I_Te in trigonal Te (P3_121) (1 out of 27) was studied in DFT-PBE, where its ⟨d_NN⟩ (dopant site, 2-fold coordination) equals 3.248 Å. P substituting for S (site 1 of 4) in ZnTiAs2S8 (C2) (6.25% P) was studied in r2SCAN+D3(BJ), where its ⟨d_NN⟩ (dopant site, 2-fold coordination) equals 2.088 Å and its lattice volume change on a per-atom basis equals 3.259 %. Se substituting for I (next to 2 I) in SbI3Cl8 (P-1) (16.7% Se) was studied in PBE+D3(BJ), where its ⟨d_NN⟩ (dopant site, 2-fold coordination) equals 2.502 Å and its lattice volume change on a per-atom basis equals 0.597 %. Within DFT-PBE, Pb_Na in tetragonal Br1 Cs2 Na2 P1 (P4mm) (25% Pb-doped) is found to have a ⟨d_NN⟩ (dopant site, 2-fold coordination) of 2.731 Å and a lattice volume change on a per-atom basis of 24.47 %. As substituting for O (site 2 of 3) in orthorhombic tridymite (SiO2) (C2221) (4.17% As) was studied in DFT-PBEsol, where its ⟨d_NN⟩ (dopant site, 2-fold coordination) equals 2.333 Å and its lattice volume change on a per-atom basis equals 3.386 %. P substituting for O (site 5 of 6) in K2TaNbO6 (Pm) (16.7% P) was studied in DFT-PBEsol, where its ⟨d_NN⟩ (dopant site, 2-fold coordination) equals 2.749 Å and its lattice volume change on a per-atom basis equals 32.37 %. Within DFT-PBEsol, Zn_Au in rhombohedral Au1 Na3 S2 (R-3c) (1 out of 4) (remark: doubtful) is found to have a ⟨d_NN⟩ (dopant site, 2-fold coordination) of 2.217 Å. Within DFT-PBEsol, Cl_O in cubic Ge1 O6 Sr2 Ti1 (Fm-3m) (1 out of 24) is found to have a ⟨d_NN⟩ (dopant site, 2-fold coordination) of 2.262 Å and a lattice volume change on a per-atom basis of 3.809 %. Within DFT-PBEsol, N substituting for O in Ba2MnMoO6 (Fm-3m) (4.17% N) is found to have a ⟨d_NN⟩ (dopant site, 2-fold coordination) of 1.869 Å and a lattice volume change on a per-atom basis of 1.047 %. Hf_Fe in cubic Al1 C2 Fe6 In1 (Fm-3m) (8.33% Hf-doped) was studied in DFT-PBEsol, where its ⟨d_NN⟩ (dopant site, 2-fold coordination) equals 2.111 Å and its lattice volume change on a per-atom basis equals 6.232 %. Within rev-vdW-DF2, I_S in orthorhombic Al1 P1 S4 (I222) (25% I-doped) is found to have a ⟨d_NN⟩ (dopant site, 2-fold coordination) of 2.859 Å and a lattice volume change on a per-atom basis of 14.34 %. Within DFT-PBEsol, Ga_Ge in orthorhombic C1 Ge1 Se1 Zn1 (I2_12_12_1) (ε_biaxial = +3%, strain plane (100) in the ordered-cell basis, Ga doping level 25%) (remark: doubtful) is found to have a ⟨d_NN⟩ (dopant site, 2-fold coordination) of 1.996 Å. As substituting for O (site 3 of 3) in MgPb2O3 (P4mm) (16.7% As) was studied in rev-vdW-DF2, where its ⟨d_NN⟩ (dopant site, 2-fold coordination) equals 2.888 Å and its lattice volume change on a per-atom basis equals -1.049 %.